r²SCAN+rVV10 run on amorphous SiO2 with 4.1 OH/nm², reaction O-H* + SiH3(NSi2H6) → O-SiH2(NSi2H6)* + H2, supercell area of 1.45 nm² (remark: one patch of a glass that a learned potential made; the slab has a lower form) finished: atoms-in-molecules (AIM) charge of the reacting Si atom at the transition state = 3.00 e
r²SCAN+rVV10 run on β-Si3N4(0001) with 6.0 × 10^14 cm⁻² NH2 and 6.0 × 10^14 cm⁻² NH, etch step (*N)SiF3 + HF(g) + HF(g) → *NH + HF(g) + SiF4(g) (HF breaking the last Si-N back bond, with a second HF as the proton's relay; once the site has reacted with 2 HF; the site also has a dative bond), cell area 1.50 nm² (remark: the reference surface relaxed to a lower form; the saddle covers only a later part of the step) finished: atomic charge of the reacting Si atom at the transition state from Bader analysis = 3.33 e, atomic charge of the reacting N atom at the transition state from Bader analysis = -2.33 e